compound  space group  case  method  remark  activation energy for Nb-vacancy-mediated diffusion at equilibrium under Nb-rich conditions, referenced to the most stable site [eV]  equilibrium activation energy Q for diffusion via Nb vacancies in the N-rich limit, measured from its lowest-energy site [eV]
Nb$_{4}$N$_{3}$  I4/mmm, tetragonal  Co solute, rich limits set by the pure elements or spontaneous vacancies, ignoring other compounds  r²SCAN  this method missed its lab check; this route is in doubt  4.95  3.32